First-principles data

Q: What does DFT-PBE give for Fe₂Mo₂NbSc [Imm2] (remark: without LO-TO splitting)?
A: The highest Γ-point phonon frequency is 349 1/cm.

Q: What does DFT-PBEsol give for a 2D form of vanadium ditelluride (VTe₂) (remark: without LO-TO splitting)?
A: The highest Γ-point phonon frequency is 303 1/cm.